Task: estimate the r2SCAN+rVV10 with HSE06 band edges result for a stannite-type Cu2CdSnTe4 (001)/tetragonal GeO2 (100) stack.
Answer: barrier height for holes going from the film to the substrate 3.82 eV and barrier height for electrons going from the substrate to the film 0.579 eV

Q: What does r2SCAN+rVV10 with HSE06 band edges give for a tetragonal ScPO4 (110)/tetragonal SnO2 (101) stack?
A: The barrier height for holes going from the film to the substrate is -0.686 eV and the barrier height for electrons going from the substrate to the film is 3.17 eV.

Q: What does r2SCAN+rVV10 with HSE06 band edges give for F-43m GaSb(100) on Fm-3m LiF(100)?
A: The barrier height for holes going from the film to the substrate is 6.20 eV and the barrier height for electrons going from the substrate to the film is -5.04 eV.

Q: What does r2SCAN+rVV10 with HSE06 band edges give for a TiO2 (100) (P42/mnm)/orthorhombic GeSe (100) stack?
A: The barrier height for holes going from the film to the substrate is -2.74 eV and the barrier height for electrons going from the substrate to the film is -0.700 eV.

Task: estimate the r2SCAN+rVV10 with HSE06 band edges result for Fm-3m Na2Te(111) on F-43m GaSb(111)B, fit 2.
Answer: barrier height for holes going from the film to the substrate -1.22 eV and barrier height for electrons going from the substrate to the film 0.885 eV

Task: estimate the r2SCAN+rVV10 with HSE06 band edges result for a cubic SrF2 (111)/rhombohedral InSe (0001) stack.
Answer: barrier height for holes going from the film to the substrate -3.88 eV and barrier height for electrons going from the substrate to the film 4.06 eV

Task: estimate the r2SCAN+rVV10 with HSE06 band edges result for R-3 ZnGeO3(0001) on R-3m GeSb2Te4(0001).
Answer: barrier height for holes going from the film to the substrate -2.25 eV and barrier height for electrons going from the substrate to the film 1.99 eV

Q: What does r2SCAN+rVV10 with HSE06 band edges give for a B3 AlSb (100)/trigonal BaMg2As2 (10-11) stack?
A: The barrier height for holes going from the film to the substrate is 0.538 eV and the barrier height for electrons going from the substrate to the film is 0.518 eV.

Q: What does r2SCAN+rVV10 with HSE06 band edges give for a trigonal SnS2 (0001)/orthorhombic Cu2ZnSiS4 (010) stack?
A: The barrier height for holes going from the film to the substrate is -1.43 eV and the barrier height for electrons going from the substrate to the film is -1.84 eV.

Task: estimate the r2SCAN+rVV10 with HSE06 band edges result for an orthorhombic Bi2MoO6 (120)/trigonal SiO2 (10-10) stack.
Answer: barrier height for holes going from the film to the substrate 1.03 eV and barrier height for electrons going from the substrate to the film -3.79 eV

Q: What does r2SCAN+rVV10 with HSE06 band edges give for a cubic GaN (100)/tetragonal Ba2PbO4 (001) stack?
A: The barrier height for holes going from the film to the substrate is 1.40 eV and the barrier height for electrons going from the substrate to the film is 1.99 eV.

Q: What does r2SCAN+rVV10 with HSE06 band edges give for Fdd2 PtF4(100) on P63/mmc WSe2(0001), fit 2?
A: The barrier height for holes going from the film to the substrate is -2.15 eV and the barrier height for electrons going from the substrate to the film is -0.265 eV.

Q: What does r2SCAN+rVV10 with HSE06 band edges give for P-62m NaO(0001) on R-3 CrBr3(0001)?
A: The barrier height for holes going from the film to the substrate is 1.11 eV and the barrier height for electrons going from the substrate to the film is 2.08 eV.

Q: What does r2SCAN+rVV10 with HSE06 band edges give for a cubic Cs2TeBr6 (111)/trigonal CaCd2As2 (0001) stack?
A: The barrier height for holes going from the film to the substrate is -2.39 eV and the barrier height for electrons going from the substrate to the film is -0.862 eV.

Q: What does r2SCAN+rVV10 with HSE06 band edges give for C2/c Ta2O5(100) on F-43m BeS(110)?
A: The barrier height for holes going from the film to the substrate is -2.28 eV and the barrier height for electrons going from the substrate to the film is -1.67 eV.

Q: What does r2SCAN+rVV10 with HSE06 band edges give for a cubic KZnF3 (100)/palmierite-type Sr3V2O8 (0001) stack?
A: The barrier height for holes going from the film to the substrate is -0.997 eV and the barrier height for electrons going from the substrate to the film is 0.148 eV.